Calculated properties

According to r2SCAN, H_N at a c-type screw threading dislocation in hexagonal aluminium nitride (AlN) [P6₃mc, #186] (pure screw, b = [0001] along its own line, minimum-energy core found, single defect in a cell 10.0 Å long along the line) has a H nearest-neighbour distance at the dislocation core (q = 0) of 1.71 Å, a net atomic charge of H at the dislocation core from Löwdin population analysis, charge state 0 of -0.20 e, a distance of the lowest-energy site from the dislocation core centre, charge state 0 of 1.4 Å and a Voronoi excess volume, before segregation, of its most favourable core site at charge 0 of 4.0 %.